Holes in Bi2O2Se (C2/c) was studied in r²SCAN + spin-orbit coupling (remark: The undoped crystal's own electrons and holes change the coefficient by 10 μV/K or more up to 10¹⁸ per cm³ at 900 K, and the second set's often at heavier doping and lower temperature too. Those values hang on the gap, and on giving electrons and holes the same relaxation time. r2SCAN usually makes a gap too narrow. HSE06 gives these bands a gap of 1.41 eV), where its Seebeck coefficient (1e+18 cm⁻³ doping, 600 K) equals 763 μV K⁻¹, its Seebeck coefficient (1e+19 cm⁻³ doping, 600 K) equals 565 μV K⁻¹, its Seebeck coefficient (1e+20 cm⁻³ doping, 600 K) equals 368 μV K⁻¹ and its Seebeck coefficient (1e+21 cm⁻³ doping, 600 K) equals 180 μV K⁻¹.
C₆H₆AgClO₄ (Cmcm) was studied in r²SCAN+rVV10, where its mean force-constant self-term for Ag equals 38 N/m, its mean force-constant self-term for H equals 230 N/m, its mean force-constant self-term for C equals 780 N/m, its mean force-constant self-term for O equals 333 N/m and its mean force-constant self-term for Cl equals 1264 N/m.
Gd2S3-type yttria (Pnma) was studied in r²SCAN, where its heat capacity per unit mass at constant volume and 298 K equals 0.450 J g⁻¹ K⁻¹.
Within r²SCAN, Li₂SrNiH₆ (C2/m) is found to have a constant-volume temperature coefficient of the bandgap at 300 K of -0.28 meV/K, a constant-volume zero-point band-gap renormalisation of -366 meV and a vibrational correction to the static bandgap at 300 K without lattice expansion of -409 meV.
Within r²SCAN, TiCr₅Ga₂ (P-4m2) (T = 600 K) (remark: metallic, and in good metals electrons carry most of the heat; the lattice part leaves out scattering by electrons, so may be too high) is found to have an a-axis lattice thermal conductivity of a single 100 nm grain of 5.2 W/(m·K), a phonon thermal conductivity in the b direction inside one 100 nm grain of 5.2 W/(m·K) and a c-axis lattice thermal conductivity of a single 100 nm grain of 4.6 W/(m·K).
CaYO₂(O₂) (Cm) was studied in HSE, where its optical permittivity ε_opt equals 3.20, its refractive index (RI) equals 1.79, its optical birefringence equals 0.179, its electronic zero-frequency reflectivity R(0) equals 0.080 and its optical polarizability equals 8.44 Å³ per formula unit.
Within r²SCAN, Ca₁₀V₃O₁₂(PO₄)₃F₂ (P-6) (remark: without LO-TO splitting) is found to have a highest phonon wavenumber at q = 0 (without LO–TO splitting) of 1115 cm-1.
Within HSE, hafnon (hafnium orthosilicate) is found to have an optical permittivity ε_opt of 3.54, a refractive index (RI) of 1.88, an optical birefringence of 0.053, an electronic zero-frequency reflectivity R(0) of 0.094 and an optical polarizability of 7.08 Å³ per formula unit. Experimentally, HfSiO4 (phase not stated) has an electronic permittivity of 3.8.